DFT results

[r²SCAN] eta-carbide Mo3Co3C (remark: metallic, and in good metals electrons carry most of the heat): ratio of bulk to shear moduli (K/G) = 2.41, compressional wave velocity = 6.38 km/s, transverse sound velocity = 3.30 km/s, average acoustic velocity = 3.70 km/s, Θ_D = 480 K, glass limit of κ_lat = 1.4 W/mK
[r²SCAN] Ba2BiScO5 (space group Cmc21): electron effective mass along the a axis = 0.42 m_e, effective mass of electrons along the crystallographic b axis = 2.8 m_e, effective mass of electrons along the crystallographic c axis = 4.0 m_e
[r2SCAN+rVV10] La6Sn2BiTe3 (lanthanum tin bismuth telluride) (space group C2/m): 5s-projected electron count per Te site in the occupied bands = 1.6, DOS-weighted average of E − E_F over occupied Te 5s states = -11.85 eV, 5p-projected electron count per Te site in the occupied bands = 4.5, DOS-weighted average of E − E_F over occupied Te 5p states = -3.60 eV
[r²SCAN] Mg6PdSb2 (magnesium palladium antimonide) (space group P-62m): elastic stiffness constant C11 = 86.2 GPa, elastic stiffness constant C12 = 47.1 GPa, elastic stiffness constant C13 = 33.3 GPa, elastic stiffness constant C33 = 81.8 GPa, elastic stiffness constant C44 = 19.1 GPa